At the HSE06 level, SnZnSc(001) surface in Pnma (12.3 Å thick layer) shows a density of states within about 0.2 eV of the Fermi level of 0.391 states/eV per atom. According to r²SCAN, TaZrSi(001) surface in I4/mmm (14.6 Å thick layer) (remark: doubtful) has a density of states within about 0.2 eV of the Fermi level of 0.537 states/eV per atom. According to mBEEF, the (100) surface of Ir2PdSi2 in P4/mbm (10.5 Å film) has a density of states within about 0.2 eV of the Fermi level of 0.458 states/eV per atom. At the r²SCAN+rVV10 level, VP4(001) surface in C2/m (14.6 Å thick layer) shows a density of states within about 0.2 eV of the Fermi level of 0.308 states/eV per atom. According to r²SCAN, Al2AuTi3(100) surface in Cmmm (3.9 Å thick layer) has a density of states within about 0.2 eV of the Fermi level of 1.984 states/eV per atom. At the HSE06 level, Rh7Nb3 in C2/m shows a density of states within about 0.2 eV of the Fermi level of 0.550 states/eV per atom. According to r²SCAN+SOC, the (10-10) surface of ScPd2Sn in P63/mmc (7.7 Å film) has a density of states within about 0.2 eV of the Fermi level of 0.682 states/eV per atom. At the LDA level, Si2C(100) surface in I-4m2 (8.1 Å thick layer) shows a density of states within about 0.2 eV of the Fermi level of 0.177 states/eV per atom.